r²SCAN+D3(BJ) gives monoclinic CsKSb2O4 [C2] (remark: doubtful: it includes the strain energy of another functional's geometry) a ΔH_f of -1.65 eV atom⁻¹.
LDA predicts that BaIrBr6 [R-3m] has a ΔH_f of -1.27 eV atom⁻¹.
r²SCAN predicts that AuGaTe2 [P1] (remark: doubtful: it relaxed to a cell whose proportions differ from the given one's by over 8%) has a harmonic mean of the directional hole effective masses of 0.710 m_e, a Hill-averaged shear modulus G_H of 8.78 GPa, a Young's modulus E in the Hill approximation of 22.36 GPa, a ν_VRH of 0.273, a v_L (polycrystal) of 2.009 km s⁻¹ and a speed of sound (shear waves, polycrystal) of 1.123 km s⁻¹.
SevenNet-0 (machine-learned potential) gives tetragonal BaY4Ca [P4/mmm] a lowest q = 0 optical phonon frequency ν_opt (minus sign if imaginary) of 21.94 1/cm.